crystal & system & method & remark & ¹⁷O QCC (C_Q) [MHz] & asymmetry η$_{Q}$ of the quadrupole coupling tensor \\
\hline
InGaZnO$_{4}$ (amorphous) & O atom (bonded to 1 In, 1 Ga and 1 Zn; 3.78 Å from the defect) at interstitial H (charge +1; as a hydroxyl; nearest metals Ga at 2.4 Å, Zn at 2.5 Å, In at 2.7 Å, Ga at 2.8 Å and In at 3.1 Å) & DFT (r2SCAN) & such values missed their lab check; a learned potential made the glass & -5.60 & 0.86 \\